Crystal	Space group	Case	Theory	Remark	Result
ZrCoGa	P-62m	(10-10) surface, ending in half a plane of ZrCoGa over Ga	r2SCAN	-	azimuthally averaged tensile surface stress 0.9 N/m
Al₅Co₂	P6₃/mmc, No. 194	dilute-limit Si incorporation	r2SCAN	it replaces Al; with a chemical potential of -0.24 eV for the replaced atom	solution energy relative to the elemental solute -0.14 eV
Sm₂O₂CN₂	P3̄m1, No. 164	Nᵢ	r²SCAN with HSE06 band edges	further charges may be stable	unpaired electron number in the q = +3 state 0.00; unpaired electron number in the q = +2 state 1; unpaired electron number in the q = +1 state 0.00; unpaired electron number in the q = 0 state 1; unpaired electron number in the q = -1 state 0.00; unpaired electron number in the q = -2 state 1
Zr3Te2	I4/mmm	-	r²SCAN+rVV10	-	layer strain upon isolation from the bulk 0.0 %; stacking period per layer in the parent crystal 9.09 Å; shortest interlayer contact distance d_min 4.02 Å